First-principles data

Within DFT (r2SCAN), Li at an interstitial site in ferroelectric orthorhombic zirconium dioxide is found to have a d_min(Li–O), q = 0 of 1.79 angstrom.